DFT results

We ran r2SCAN ΔSCF on r2SCAN+rVV10 geometries on a Si atom (bonded to 2 H, and to O and Hf of the surface) of intact adsorbed SiH2 on hydroxylated m-HfO2(-111) slab with 2.3 singly coordinated and 2.3 bridge-bonded OH groups per nm² of surface (θ = 0.76 nm⁻²) (remark: its lab check passed, but had no case like this) and found that its core-level Si 2p3/2 binding energy (from the vacuum level of the adsorbate-free surface, calibrated to one measured line) is 104.90 eV.